Calculated properties

amorphous InGaZnO4 of low density (4.75 g/cm³), O atom (neighbours Zn at 1.94 Å (which has 4 O), In at 2.04 Å (5 O), In at 2.20 Å (3 O); 3.68 Å from the defect) at an O vacancy holding one H (charge -1; as H on metal; the missing O was bonded to 2 In and 1 Ga; nearest metals Ga at 1.7 Å, In at 1.9 Å, Ga at 3.3 Å, Zn at 3.6 Å and In at 3.7 Å); HSE06 ΔSCF on r²SCAN geometries (remark: not checked against measurements; a learned potential made the glass; it may ionize in a larger cell; metals trap two of the electrons, and in HSE06 such forms are almost never as stable as charge +1; without the cell's charged background, about 0.2 eV higher per unit of positive charge); core-level O 1s binding-energy shift (relative to its element's mean in the defect-free film): -1.44 eV